Calculated properties

RPBE//PBE0-D3(BJ) run on gas-phase reaction ZrCp2Cl2 → ZrCp2Cl + Cl (remark: not checked against measurements) finished: reaction enthalpy at 298 K = 384.9 kJ/mol
HSE06 (relaxed in HSE06) run on interstitial O₂ molecule in amorphous In-Ga-Zn oxide (In:Ga:Zn = 2:1:2), at a site beside a void where it rests at charge 0 as a triplet O2 molecule, with O bonded to Zn at 2.35 Å, and O bonded to In at 2.56 Å (remark: a learned potential made the glass; not checked against measurements, and a related check on crystals missed; one site in one model) finished: transition level below conduction band (0/-2) = 0.52 eV, transition level below conduction band (0/-1) = 0.61 eV, transition level below conduction band (-1/-2) = 0.44 eV
DFT (LDA) run on wurtzite Al0.75Sc0.25N with In on 16.7% of the cation sites, stress-free, one quasi-random Al28Sc12In8N48 cell, single domain (remark: the same calculation in r2SCAN+rVV10 missed its lab check) finished: piezoelectric constant d33 = 15.4 pm/V, piezoelectric constant d31 = -6.1 pm/V, piezoelectric constant d15 = -4.0 pm/V, piezoelectric constant d33,f of a clamped film (along c) = 8.76 pm/V
ωB97M-V/SMD//B3LYP-D4 run on aqueous cleavage of the Si-O bond of Si(OH)F2-OSiH3 (a cluster model of SiO2) by water (helped by NH4⁺), with 3 extra explicit water molecules and 1 M etchant, via an associative route (remark: this method missed its lab check; the change with temperature is unreliable) finished: Gibbs energy barrier at 80 °C (largest rise from the reactants or any minimum reached first) = 61.9 kJ/mol, log10 of the Eyring rate per bond in s⁻¹ (80 °C, 1 mol/L of etchant) = 3.7
HSE06-D3(BJ)//r2SCAN+rVV10 run on H-precovered 4H-SiC(0001̄) surface with bilayer steps, bare only where the reaction needs open sites, reaction BH3(g) → BH2* + H* (dissociative adsorption; BH2 goes to the C atom and H to the Si atom) at an atom of a step's edge and a top atom bonded to it (bare Si and bare C), slab model with a 2.62 nm² lateral cell (remark: not checked against measurements) finished: adsorption energy before reaction (negative if bound) = -2.18 eV, reaction energy (from the separated reactants to the product) = -3.44 eV
DFT-PBEsol run on monoclinic (P21/c) ZrO2 with Pb on 3.12% of the cation sites and compensating vacancies on 1.56% of the O sites, stress-free, one quasi-random Zr31PbO63 cell (remark: not checked against measurements) finished: mean optical permittivity = 5.39
HSE06 + one-dimensional multiphonon theory run on alpha-quartz SiO₂ [P3₂21], B substitutional on Si, net magnetization 2 μB (q = +1), 1 μB (q = 0), metastable geometry for q = 0 (remark: the same atoms are lower as another defect; the carrier changes its orbital on the way; from an extrapolated curve; such values missed their lab check badly, and real capture can be far faster) finished: direct multiphonon capture cross-section at 300 K (hole capture at charge 0) = 1.3e-16 cm², direct multiphonon capture cross-section at 150 K (hole capture at charge 0) = 9.5e-17 cm², direct multiphonon capture cross-section at 450 K (hole capture at charge 0) = 1.7e-16 cm², direct multiphonon capture coefficient at 300 K (hole capture at charge 0) = 7.6e-10 cm³/s, activation energy of the capture cross-section near 300 K (hole capture at charge 0) = 0.02 eV
r2SCAN + T-matrix and Boltzmann transport run on β-Si3N4 [P63/m], Nb on Si's site, charge +1, no free-carrier scattering, 1e20 defects/cm³, averaged over directions (remark: this method missed its lab check on dopants that give free carriers; the defect's scattering is probably a little low; may not be converged in the phonon mesh; this method makes the pure crystal's conductivity far too high; a defect's relative effect may be much too large) finished: reduction of the lattice thermal conductivity at 300 K = 63 %
RPBE + Boltzmann transport run on Pt5AgSi [P4/mmm] (remark: the same calculation in r2SCAN missed its lab check) finished: electron mean free path at 295 K, as ρλ over the phonon-limited resistivity (along a) = 6.09 nm, electron mean free path at 295 K, as ρλ over the phonon-limited resistivity (along c) = 4.86 nm, current-weighted electron mean free path at 295 K (along a) = 7.95 nm, current-weighted electron mean free path at 295 K (along c) = 5.70 nm
r2SCAN+rVV10 run on native oxide of tungsten, modeled as amorphous WO₃ with 4.1 OH per nm², tetrakis(ethylmethylamido)hafnium adsorbed, 1.46 nm² of surface per supercell (remark: one patch of a glass that a learned potential made) finished: change in the cell's dipole moment on adsorption (positive if its positive end points outward) = 0.68 e Å, zero-point correction to the adsorption energy = 0.13 eV, harmonic entropy of adsorption (250 °C, 1 bar) = -270 J/(mol K)
r2SCAN with spin–orbit coupling + Boltzmann transport with a constant mean free path run on face-centered cubic La, after r2SCAN structural relaxation (remark: not checked against measurements; the structure isn't fully relaxed; the lattice has imaginary phonons at 295 K in one or more functionals) finished: transverse orbital magnetoresistance Δρ/ρ (averaged over three axes, with field times mean free path at 100 T nm) = 1.1 %, transverse orbital magnetoresistance Δρ/ρ (averaged over three axes, with field times mean free path at 1000 T nm) = 33 %, longitudinal orbital magnetoresistance Δρ/ρ (averaged over three axes, with field times mean free path at 100 T nm) = 0.73 %, longitudinal orbital magnetoresistance Δρ/ρ (averaged over three axes, with field times mean free path at 1000 T nm) = 19 %
DFT-r2SCAN run on TiN [Fm3̄m], Zn substitutional on N finished: Bader charge of Zn = -1.00 e, magnetic moment of Zn = 0.0 μB, relaxation volume = 11.2 Å³, shortest Zn-Ti distance = 2.30 Å
B2GP-PLYP-D3(BJ)//ωB97X-D3(BJ) run on SiF(NH₃)⁺ + F + 2e⁻ channel in electron ionization of gaseous SiF₂(NH₃) (remark: not checked against measurements) finished: thermochemical threshold energy at 0 K = 12.35 eV
B3LYP-D4/C-PCM run on aqueous oxidation of the Si-Si bond of Si(SiH3)(NH2)(OH)-SiH3 (a cluster model of silicon with nitrogen) by peracetic acid, 1 M etchant, +3 explicit H2O, multi-step oxidation (remark: this method missed its lab check) finished: Gibbs energy rise at 25 °C (between the two points that set ωB97M-V's barrier) = 41.3 kJ/mol
DFT-r2SCAN run on near-interface O vacancy in Si₄O₅N₂/Si(001), 0.3 Å into the amorphous Si4O5N2 from interface 1, total charge +1, reaction: Si-H-Si → Si-Si + H on a nearby anion (remark: one path at one site in one model; an end point may not be fully relaxed; the path dips below its start; the products have a lower arrangement; not checked against measurements) finished: reaction energy (final less initial state) = 1.28 eV
RPBE ΔSCF on r2SCAN+rVV10 geometries run on Mo(110) slab with a p(2×1) array of O adatoms in threefold-coordinated hollows (½ monolayer), C atom (in C8H10O2Ru; bonded to 3 C and Ru; one of 2 alike) of reacted tricarbonyl(2,3-dimethylbutadiene)ruthenium (split into C8H10O2Ru (on Mo and O) and CO (on Mo)), θ = 0.89 nm⁻² (remark: not checked against measurements; other products may be lower) finished: core-level C 1s binding-energy shift (relative to C bonded to 3 C and Ru in gaseous Ru(dmbd)(CO)3, after adding the adsorbate-free surface's work function) = -1.15 eV
ωB97M-V/SMD//B3LYP-D4 run on aqueous cleavage of the Si-O bond of Si(OH)2(O⁻)-OSiH3 (a cluster model of SiO2 in an alkali) by acid hydrolysis with H3O⁺, with 3 extra explicit water molecules and 1 M etchant, via an associative route (remark: this method missed its lab check; the change with temperature is unreliable) finished: Gibbs energy barrier at 80 °C (largest rise from the reactants or any minimum reached first) = 77.7 kJ/mol, log10 of the Eyring rate per bond in s⁻¹ (80 °C, 1 mol/L of etchant) = 1.4, Gibbs energy barrier at 160 °C (largest rise from the reactants or any minimum reached first) = 81.2 kJ/mol, log10 of the Eyring rate per bond in s⁻¹ (160 °C, 1 mol/L of etchant) = 3.2
harmonic transition-state theory on r2SCAN+rVV10//rev-vdW-DF2 run on the reaction Al(CH3CH(CH2)CH3)2Cl* → Al(CH3CH(CH2)CH3)2* + Cl* on Al-terminated Al3Ti(110) (remark: the same calculation in rev-vdW-DF2 missed its lab check on barriers) finished: log10 of the forward rate constant in s⁻¹ (200 °C) = 8.4, log10 of the forward rate constant in s⁻¹ (300 °C) = 9.2, log10 of the forward rate constant in s⁻¹ (400 °C) = 9.7, log10 of the backward rate constant in s⁻¹ (300 °C, per site at unit coverages) = 9.5, log10 of the reaction probability per collision from the gas (300 °C) = 0.0
PBEsol + Landauer transport run on interstitial H at the Σ3 (112)[1-10] symmetric tilt grain boundary in L12 Al3Sc, GB solute coverage = 1.22 atoms nm⁻² (remark: the same calculation in r2SCAN missed its lab check on pure metals' clean boundaries; may not be converged) finished: specific resistance added to the clean boundary's = 0 fΩ m², specific resistance = 1.74 fΩ m², mean electron reflection probability = 49.5 %, Landauer conductance per area = 0.2851 ×10¹⁵ S/m²
r2SCAN-D4//PBE0-D3(BJ) run on gas-phase reaction Cu(nacnac)(SMe2) → Cu(nacnac) + Me2S, nacnac: N,N'-dimethyl-2,4-pentanediiminato (remark: this method missed its lab check) finished: bond dissociation enthalpy at 298 K = 111.3 kJ/mol
PBE0-D3(BJ)//ωB97X-D3(BJ) run on the gas-phase oxidative addition RhH(CO)3 + SiH4 → RhH2(SiH3)(CO)3 (remark: the same calculation in ωB97M-V missed its lab check on transition metals' reaction enthalpies) finished: reaction enthalpy at 298 K = -57.5 kJ/mol
DFT-HSE06 run on diamond cubic Si [Fd-3m], interstitial Mg, net spin 0 μB at charge +2 and 1 μB at charge +1 (remark: depends on the cell's size; such values missed their lab check) finished: emission width at 0 K (electron capture at charge +2) = 0.03 eV, emission width at 0 K (hole capture at charge +1) = 0.03 eV
DFT-r2SCAN run on diffusion of the O vacancy along the (10-14) twin boundary in corundum Al2O3, charge +2 (remark: not checked against measurements; no finite-size charge correction; the two grains differ in potential) finished: migration barrier (along [-12-10]) = 1.04 eV, migration barrier (along [-2021]) = 0.90 eV, migration barrier in the easiest direction minus the bulk's = -0.98 eV
rev-vdW-DF2 run on bare Ru(0001), ordered monolayer of the carboxylic acid C12H24O2 (R-COOH → RCOO* + ½ H2, R = undecyl) (remark: this kind of calculation missed its lab check) finished: packing density with the lowest energy per molecule (out of 3.97, 4.54 and 5.29) = 4.54 molecules/nm²